First-principles data

DD-PBE0 on HSE06 geometries run on polar orthorhombic hafnium oxide (Pca2_1, orthorhombic), F-Al pair (F_{O}–Al_{Hf}), charge -1, spin 1/2, on the O site with 3 Hf at a mean 2.10 Å, about C1 symmetry, nucleus: Hf with 7 O at 2.05 to 2.23 Å, 3.42 Å from the atom with the most spin (remark: hardly checked against measurements for such a metal; this charge is never the stable one; the electron may be partly the host's own; the orbital term is left out, and may be large; the isotropic part lacks core polarization) finished: isotropic hyperfine coupling constant of ¹⁷⁷Hf = 32.9 MHz, ¹⁷⁷Hf anisotropic hyperfine parameter b (A∥ = a + 2b) = -0.93 MHz
r²SCAN+rVV10 run on porous carbon-doped oxide (SiCOH) with a methyl-to-silicon ratio of 2:3 (Si27C18O45H54 supercell), reaction Si-O + CH3OH → Si-OCH3 + H-O of one molecule with one Si-O bond, product structure, for one Si–O bond (1.64 Å, Si–O–Si angle 128°) chosen for a low-lying TS, with 3 O and 1 C around the attacked Si and 2 Si around the leaving O (remark: the glass is a bond-switching model) finished: net atomic charge on the attacked Si (Bader) = 3.14 e, AIM charge on the departing oxygen atom = -1.50 e, atoms-in-molecules (AIM) net charge of the molecule's oxygen = -1.39 e, atoms-in-molecules (AIM) net charge of the transferred hydrogen = 0.67 e